RuSi (P6<sub>3</sub>/mmc), starting from the wurtzite structure by GGA-PBE => ΔE<sub>f</sub> 0.0 eV/atom [experimental value: RuSi (phase not stated): formation enthalpy = -67 kJ/mol (298 K)]
Sn<sub>5</sub>Ge<sub>3</sub> (P-43m) by r²SCAN => ΔE<sub>f</sub> 0.0 eV/atom
BaCaZr2O6 (Pmm2) by rSCAN (remark: doubtful: it includes the strain energy of another functional's geometry) => ΔE<sub>f</sub> -3.6 eV/atom
SnVSe<sub>4</sub> (Pc) by DFT-LDA (remark: doubtful: it includes the strain energy of another functional's geometry) => ΔE<sub>f</sub> -0.4 eV/atom
SiSn (F-43m) by GGA-PBE => ΔE<sub>f</sub> 0.1 eV/atom
Cr3Ni9O16 (P-4m2) by PBE+U => ΔE<sub>f</sub> -1.4 eV/atom
GeSi<sub>8</sub>C<sub>3</sub> (Cm) by LAK (remark: doubtful: it includes the strain energy of another functional's geometry) => ΔE<sub>f</sub> 0.4 eV/atom
Pb<sub>2</sub>SbVO<sub>6</sub> (Pmm2) by GGA-PBE (remark: doubtful: it includes the strain energy of another functional's geometry) => ΔE<sub>f</sub> -1.5 eV/atom
MoCSi (I4mm) by DFT-LDA (remark: doubtful: it includes the strain energy of another functional's geometry) => ΔE<sub>f</sub> 0.5 eV/atom
NaGaSeTe (P4/mmm) by GGA-PBE => ΔE<sub>f</sub> -0.4 eV/atom
YLaTaNbO<sub>8</sub> (P2) by MACE-MPA-0 (machine-learned potential) => ΔE<sub>f</sub> -3.3 eV/atom
HfVO<sub>4</sub> (P-4m2) by r²SCAN (remark: doubtful: it includes the strain energy of another functional's geometry) => ΔE<sub>f</sub> -3.1 eV/atom
LiZrTa (P6<sub>3</sub>/mmc) by PET-OMat-S (machine-learned potential) => ΔE<sub>f</sub> 0.3 eV/atom
MoTiS<sub>4</sub> (Cmmm) by GGA-PBE => ΔE<sub>f</sub> -0.9 eV/atom
TiYTa2O8 (C2) by GGA-PBEsol => ΔE<sub>f</sub> -3.0 eV/atom
LiCuInS<sub>3</sub> (Imm2) by PBE+D3(BJ) (remark: doubtful: it includes the strain energy of another functional's geometry) => ΔE<sub>f</sub> -0.5 eV/atom
BAlAsSb (Pmm2) by PET-OMat-S (machine-learned potential) => ΔE<sub>f</sub> 0.2 eV/atom
CoAuCu<sub>2</sub>Zn<sub>4</sub> (Pmmm) by GGA-PBEsol => ΔE<sub>f</sub> -0.1 eV/atom
CoPd<sub>2</sub>Si<sub>6</sub> (I4/mmm) by GGA-PBEsol => ΔE<sub>f</sub> -0.4 eV/atom
CdPTe<sub>3</sub> (R-3) by rev-vdW-DF2 => ΔE<sub>f</sub> -0.1 eV/atom
InGa<sub>5</sub>PAs<sub>5</sub> (Cm) by r²SCAN (remark: doubtful: it includes the strain energy of another functional's geometry) => ΔE<sub>f</sub> -0.4 eV/atom
W<sub>3</sub>MoGe<sub>2</sub>Si<sub>6</sub> (C2/m) by SCAN (remark: doubtful: it includes the strain energy of another functional's geometry) => ΔE<sub>f</sub> -0.2 eV/atom
WMoS<sub>4</sub> (P-6m2) by DFT-LDA => ΔE<sub>f</sub> -1.1 eV/atom
SnSi11 (Cm) by GGA-PBEsol => ΔE<sub>f</sub> 0.1 eV/atom